Computed values

- C10H7Sb3 (P-1, No. 2): ωB97X calculated band gap 5.5 eV
- Sr2NbN3 (C2/c), +2% biaxial strain in the (001) plane, other dimensions held: HSE06 calculated band gap 3.4 eV
- Ba4PbSeI2 (P2/m, No. 10), -1.5% biaxial strain in the (001) plane: HSE12s calculated band gap 0.0 eV
- MgZnO2 (P3m1, No. 156), +1.5% uniaxial strain along [11-20]: r2SCAN calculated band gap 2.3 eV; vs lab value: Mg0.5Zn0.5O (alloy): band gap = 4.5 eV (film)